compound & symmetry & case & method & remark & result \\
\hline
Zn4GeSi3N8 & P-4 & - & LDA & - & heat of formation -0.96 eV/atom \\
V$_{3}$S$_{2}$ & R32 & - & LDA & - & N(E) within ~0.2 eV of E$_{F}$ 1.123 states/eV per atom \\
PtCu$_{2}$Al$_{2}$ & R3m & - & AM05 & - & calculated band gap 0.00 eV \\
TiMn$_{2}$P & I4$_{1}$/amd & - & PBE & - & heat of formation -0.74 eV/atom \\
Pb4S3Se & R-3m & -1.6% uniaxial strain along [0001] & LDA & without LO-TO splitting & highest Γ-point phonon frequency 235 1/cm \\
Zn2Sc3AlO8 & R-3m & on the lattice of Zn2Ga3AlO8 & PBEsol & - & mean distance to the closest neighbouring atom 1.928 Å; average Sc-site bond length (6 nearest neighbors) 2.033 Å \\
MgZn4S5 & R3m & - & PBE & - & ε(0) 8.9 \\
tantalum(IV) sulfide & - & 2D slab & PBE & without LO-TO splitting & highest Γ-point phonon frequency 365 1/cm \\